Formula  Case  Method  Remark  Result
Si0.5Ge0.5(100)-(2×1), with one Cl on each dimer atom  etch step (*Ge)2(*GeCl)SiCl + Cl2(g) → (*Ge)2SiCl2 + *GeCl2 (Cl2 breaking the Si-Ge dimer bond), at the Si that starts bonded to Cl at 2.04, Ge at 2.38, Ge at 2.39 and Ge at 2.46 Å, whose 2.46 Å bond breaks, 1.22 nm² cell  r2SCAN+rVV10  its k-points omit Γ, so the gap may be too wide; one random arrangement of the alloy  highest occupied level of the slab (before the step, relative to vacuum) -6.30 eV; lowest unoccupied level of the slab (before the step, relative to vacuum) -4.82 eV; highest occupied level of the slab (after the step, with any gaseous product gone, relative to vacuum) -6.29 eV; lowest unoccupied level of the slab (after the step, with any gaseous product gone, relative to vacuum) -4.81 eV
H-terminated Ge(110) (one H per surface Ge atom)  etch step (*Ge)(*GeH)2GeH + NH3(g) → (*GeH)2GeH(NH2) + *GeH (NH3 breaking the Ge-Ge back bond), 1.36 nm² cell  r2SCAN+rVV10  its k-points omit Γ, so the gap may be too wide  highest occupied level of the slab (before the step, relative to vacuum) -4.97 eV; lowest unoccupied level of the slab (before the step, relative to vacuum) -2.84 eV
hydroxylated monoclinic ZrO2(-111), with 4.5 bridging OH per nm²  reaction O-AlMe(OiPr)* + H2O → O-Al(OH)(OiPr)* + CH4 (co-reactant's ligand exchange; following O-H* + AlMe2(OiPr) → O-AlMe(OiPr)* + CH4; the grafted Al is bonded to two O of the surface), 1.33 nm² cell  r2SCAN+rVV10  -  highest occupied level of the slab (before the step, relative to vacuum) -6.43 eV; lowest unoccupied level of the slab (before the step, relative to vacuum) -2.05 eV; change in the cell's outward dipole (at the transition state, from the surface before the step) 0.18 e Å
hydrogen-covered (11-20) surface of 4H-SiC  neutral O atom on C's site, 1.07 nm² cell  r2SCAN+rVV10  includes a rearrangement of the surface; its k-points omit Γ, so the gap may be too wide  highest occupied level of the slab (with O in the top atomic layer, relative to vacuum) -5.25 eV; lowest unoccupied level of the slab (with O in the top atomic layer, relative to vacuum) -1.84 eV; highest occupied level of the slab (with O in the second atomic layer, relative to vacuum) -4.91 eV; lowest unoccupied level of the slab (with O in the second atomic layer, relative to vacuum) -2.06 eV
amorphous SiO2 with 4.1 OH per nm²  reaction O-H* + O-Ga(NMe2)2* → (O)2Ga(NMe2)* + HNMe2 (later ligand exchange; following O-H* + Ga(NMe2)3 → O-Ga(NMe2)2* + HNMe2; the grafted Ga is bonded to one O and one OH of the surface), 1.45 nm² cell  r2SCAN+rVV10  one patch of a glass that a learned potential made; the starting surface has a lower form  highest occupied level of the slab (after the step, with any gaseous product gone, relative to vacuum) -6.31 eV; lowest unoccupied level of the slab (after the step, with any gaseous product gone, relative to vacuum) -2.35 eV; change in the cell's outward dipole (after the step, with any gaseous product gone, from the surface before the step) 0.59 e Å
clean bixbyite In2O3(111) surface  etch step CH2F2(g) → CH2F (on 1 O) + F (on 2 In) (CH2F2 breaking its C-F bond), 1.78 nm² cell  r2SCAN+rVV10  -  highest occupied level of the slab (before the step, relative to vacuum) -6.52 eV; lowest unoccupied level of the slab (before the step, relative to vacuum) -5.13 eV; change in the cell's outward dipole (at the transition state, from the surface before the step) 0.35 e Å
adsorbate-free AlAs(001)-c(4×4)β  reaction InCl(g) → InCl* (adsorption of a growth species), 1.28 nm² cell  r2SCAN+rVV10  a bond of the slab itself opens; its k-points omit Γ, so the gap may be too wide  highest occupied level of the slab (before adsorption, relative to vacuum) -5.33 eV; lowest unoccupied level of the slab (before adsorption, relative to vacuum) -4.16 eV; highest occupied level of the slab (with the molecule adsorbed, relative to vacuum) -5.23 eV; lowest unoccupied level of the slab (with the molecule adsorbed, relative to vacuum) -4.66 eV
bare anatase TiO2(101) slab  etch step *OH + *OH → *O + H2O(g) (H2O forming from OH and a neighbouring OH; once the site has reacted with 2 HBr), 1.16 nm² cell  r2SCAN+rVV10  the initial surface may have a lower form  highest occupied level of the slab (before the step, relative to vacuum) -7.52 eV; lowest unoccupied level of the slab (before the step, relative to vacuum) -5.54 eV
otherwise H-covered Si(110)  reaction GeCl3* + H* → GeCl2* + HCl(g) (elimination from an adsorbed fragment; the group's Cl leaves with the other site's H) at two bonded surface atoms (Si-GeCl3 and Si-H), 1.25 nm² cell  r2SCAN+rVV10  its k-points omit Γ, so the gap may be too wide  highest occupied level of the slab (before the step, relative to vacuum) -5.99 eV; lowest unoccupied level of the slab (before the step, relative to vacuum) -3.93 eV; highest occupied level of the slab (after the step, with any gaseous product gone, relative to vacuum) -5.83 eV; lowest unoccupied level of the slab (after the step, with any gaseous product gone, relative to vacuum) -4.05 eV
β-phase Si3N4 (0001) surface functionalized with NH2 at 6.0 groups/nm² and NH at 6.0 groups/nm²  etch step (*N)2SiF2 + HCl(g) + NH3(g) → (*N)SiClF2 + *NH + NH3(g) (HCl breaking the Si-N back bond, with NH3 as the proton's relay; once the site has reacted with 1 HF; the site also has a dative bond to *NH2), 1.50 nm² cell  r2SCAN+rVV10  other bonds change too  highest occupied level of the slab (after the step, with any gaseous product gone, relative to vacuum) -4.76 eV; lowest unoccupied level of the slab (after the step, with any gaseous product gone, relative to vacuum) -0.88 eV; change in the cell's outward dipole (after the step, with any gaseous product gone, from the surface before the step) -0.14 e Å
amorphous Si2N2O with 1.7 NH2, 3.4 OH and 3.4 NH per nm²  etch step (*NH)(*O)Si(OH)2 + H2O(g) + H2O(g) → (*O)Si(OH)3 + *NH2 + H2O(g) (H2O breaking the Si-N back bond, with a second H2O as the proton's relay; once the site has reacted with 1 H2O), at the Si that starts bonded to O at 1.62, O at 1.63, O at 1.66 and N at 1.71 Å, whose 1.71 Å bond breaks, 1.18 nm² cell  r2SCAN+rVV10  its edge-sharing tetrahedra may be unusually reactive; one patch of a glass that a learned potential made; one site of one small amorphous model; the surface is metastable, as it has a lower form  highest occupied level of the slab (after the step, with any gaseous product gone, relative to vacuum) -5.46 eV; lowest unoccupied level of the slab (after the step, with any gaseous product gone, relative to vacuum) -1.10 eV; change in the cell's outward dipole (after the step, with any gaseous product gone, from the surface before the step) -0.12 e Å
adsorbate-free Cu2O(111)  etch step HBr(g) → Br (on 1 Cu) + H (on 1 O), with the surface's Cu-Cu formed, and Cu-Cu parted (HBr splitting its H-Br bond, starting over Cu and O), 1.24 nm² cell  r2SCAN+rVV10  the surface is metastable, as it has a lower form  highest occupied level of the slab (before the step, relative to vacuum) -5.20 eV; lowest unoccupied level of the slab (before the step, relative to vacuum) -4.31 eV; change in the cell's outward dipole (with the products adsorbed, from the surface before the step) -0.05 e Å